Calculated properties

Within DD-RSH-CAM, nickel at the gallium position (Ni_{Ga}) in ordered Ga₀.₅Al₀.₅Sb (P-4m2, tetragonal) (atomically ordered alloy) (remark: this charge state isn't settled) is found to have a distance between Ni and its nearest neighbor Sb in the -1 charge state of 2.64 Å and an off-center displacement of Ni (charge state -1) of 0.11 Å.